Formula & Symmetry & Case & Theory & Remark & Result \\
\hline
Si$_2$H$_6$(ads) → SiH$_3$SiH$_2$(ads) + H(ads) on MoSi$_2$(112) (tetragonal, Si termination, Cl precoverage 8.1 nm⁻²) & - & surface cell area 1.24 nm² & r2SCAN+rVV10//rev-vdW-DF2 & the same calculation in rev-vdW-DF2 missed its lab check on clean surfaces' barriers; the surface itself rearranges; the layer has a lower arrangement that the search missed; the saddle has no imaginary mode on a rigid slab; the layer rearranges into a higher form than its reference, and a lower one may exist; may include a further rebuilding of the surface & activation barrier from the adsorbed reactant 0.78 eV \\
solid Mg2(NiPr2)2(tBu)2 & - & molecular crystal in the P21/c structure, primitive cell of 4 formula units & rev-vdW-DF2 & - & density 1.025 g/cm³; lattice constant along the unique axis 12.485 Å \\
HBr adsorbed on bare Si(111), with adatoms and rest atoms (2×2) & - & non-dissociative adsorption, θ = 0.65 nm⁻² & r2SCAN+rVV10 & this method missed its lab check; at best metastable, as a reacted form is lower in r2SCAN+rVV10 & adsorption energy (negative if bound) -0.43 eV \\
bare diamond(100), with symmetric dimers (2×1) & - & O atom (in OH; bonded to H, and to C of the surface) of reacted H2O (split into OH (on C) and H (on C)), 0.99 nm⁻² coverage & r2SCAN ΔSCF on r2SCAN+rVV10 geometries & not checked against measurements; other products may be lower & core-level O 1s binding-energy shift (relative to O bonded to 2 H in gaseous H2O) -1.77 eV; initial-state part of the O 1s shift (relative to O bonded to 2 H in gaseous H2O) 1.16 eV; final-state (screening) part of the O 1s shift (relative to O bonded to 2 H in gaseous H2O) -2.93 eV \\
AlP:Se (F-43m, N_Se = 3.8×10²⁰ cm⁻³, 1.56% of P sites) & - & periodic dopants in charge state q = 0, undoped lattice parameters from r2SCAN, w/o SOC & r²SCAN & not checked against measurements & shift of the valence band edge on doping (aligned at the host's cores) -0.024 eV; spectral weight kept by the valence band edge 98 %; share of the valence band edge on Se 0.4 %; shift of the conduction band edge on doping (aligned at the host's cores) -0.029 eV; spectral weight kept by the conduction band edge 99 %; share of the conduction band edge on Se 1.2 % \\
β-Si$_3$N$_4$(0001) with NH$_2$ at 6.0 × 10¹⁴ cm⁻² and NH at 6.0 × 10¹⁴ cm⁻² & - & reaction N-SiH2(NEt2)* + N2H4 → N-SiH2(NHNH2)* + HNEt2 (co-reactant's ligand exchange; following N-H* + SiH2(NEt2)2 → N-SiH2(NEt2)* + HNEt2; the grafted Si is bonded to one NH of the surface), 1.50 nm² supercell & r2SCAN+rVV10 & - & highest occupied level of the slab (before the step, relative to vacuum) -4.36 eV; lowest unoccupied level of the slab (before the step, relative to vacuum) -0.57 eV; change in the cell's outward dipole (at the transition state, from the surface before the step) -0.01 e Å \\
wurtzite AlN & P63mc & B on Al's site next to interstitial H, net spin 0 μB at charge +1 and 1 μB at charge 0 & HSE & one charge is never the lowest (negative U) & transition level above valence band (+1/0) 4.36 eV; transition level below conduction band (+1/0) 1.23 eV \\
near-interface In_Hf in an a-HfO$_2$/a-In$_3$GaZn$_2$O$_8$ stack & - & 0.0 Å deep in the a-In$_3$GaZn$_2$O$_8$ layer measured from interface 1, bonded to 6 O & r²SCAN & one site in one model; involves a charge at which the stack's own anions bond to each other; the same calculation in HSE06 missed its lab check & effective correlation energy U (charge 0) -0.47 eV \\
clean Ru(0001) surface & - & band of the antisymmetric Ru-N stretch of NH2 bonded to two Ru (2 modes per cell) at the reacting site after the step N2H4 → NH2* + NH2* (N2H4 dissociates at its N-N bond), cell area 1.0 nm² & rev-vdW-DF2 & not checked against measurements; the product may have lower forms & infrared intensity (per cell, field normal to the surface) 0.0 km/mol \\
aqueous cleavage of the Si-Ge bond of SiH-Ge at a corner of a ten-atom cage cut from silicon and capped with H, as on a (111) face, with Si elsewhere (a cluster model of SiGe) by F⁻ & - & extra explicit waters: 3, etchant: 1 M, mechanism: associative & r2SCAN-D4/SMD//B3LYP-D4 & this method missed its lab check & Gibbs energy of the reactant complex relative to the separated reactants (25 °C) 30.4 kJ/mol; Gibbs energy of the first transition state relative to the separated reactants (Si-F forms, 25 °C) 53.6 kJ/mol; Gibbs energy of the first intermediate relative to the separated reactants (adduct, 25 °C) 43.3 kJ/mol; Gibbs energy of the second intermediate relative to the separated reactants (with the bond broken and a new group on the center, 25 °C) 69.5 kJ/mol; Gibbs energy of the third intermediate relative to the separated reactants (with the bond broken and a new group on the center, 25 °C) 83.0 kJ/mol; Gibbs energy of the fourth transition state relative to the separated reactants (H transfer, 25 °C) 88.6 kJ/mol \\
the gas-phase dissociative ionization e⁻ + AcOnBu → nBu + OAc⁺ (rearranged) + 2 e⁻ & - & parent molecule: butyl acetate & CCSD(T)//ωB97X-D3(BJ) & - & thermochemical threshold energy at 0 K 11.50 eV \\
gas-phase abstraction Si(CH3)3(N(CH3)2) + Cl → Si(CH2)(CH3)2(N(CH3)2) + HCl & - & - & transition-state theory with Eckart tunneling on ωB97M-V//ωB97X-D3(BJ) & overstated, as the saddle lies below the reactants & log10 of the reaction probability per collision (100 °C, high-pressure limit) -0.8; log10 of the reaction probability per collision (200 °C, high-pressure limit) -1.3; log10 of the reaction probability per collision (300 °C, high-pressure limit) -1.5; log10 of the reaction probability per collision (400 °C, high-pressure limit) -1.7 \\
Nb (niobium) & Im-3m & (V$_\text{Nb}$ + O$_\text{i}$) complex & PBEsol + defect scattering theory & - & residual resistivity in the dilute limit 7.22 μΩ cm per at.% \\
corundum (alumina) & - & (V$_\text{O}$ + Y$_\text{Al}$) complex, μ$_{tot}$(q = +2) = 0 μB, μ$_{tot}$(q = +1) = 1 μB, q = +1 in a metastable atomic configuration & DD-r2SCAN & such barriers missed their lab check, and real ones can be far lower & Marcus capture barrier (electron capture at charge +2) 2.44 eV; classical capture barrier from the configuration-coordinate curves (hole capture at charge +1) 1.87 eV; Marcus capture barrier (hole capture at charge +1) 1.68 eV \\
H-Ge(111) surface with each top Ge atom singly terminated & - & etch step (*Ge)GeH2F + HF(g) + H2O(g) → *GeH + GeH2F2(g) + H2O(g) (HF breaking the last Ge-Ge back bond, with H2O as the proton's relay), 1.25 nm² surface cell & r2SCAN+rVV10 & - & length of the new Ge-H bond in the product 1.54 Å \\
monoclinic HfO2 & P21/c & F on O's site next to In on Hf's site, in its lowest form at each charge & HSEsol & not checked against measurements & relaxation volume (charge +1, Fermi level at the valence band top) 2.4 Å³; relaxation volume (charge +1, Fermi level at the conduction band bottom) 4.2 Å³ \\